diamond-cubic Ge in Fd-3m, substitutional tin atom adjacent to an interstitial hydrogen atom, at the measured lattice, charge -1, atom: Sn with 4 Ge at 2.61 to 2.81 Å, part of the defect by r2SCAN => Bader charge of Sn (ground state) 0.26 e
gaseous GaMe2(OSiMe3), name: dimethyl(trimethylsiloxo)gallium by ωB97X-D3(BJ) => Hirshfeld charge on the Ga atom 0.58 e, Hirshfeld charge on each methyl ligand -0.14 e, Hirshfeld charge on the trimethylsiloxo ligand -0.31 e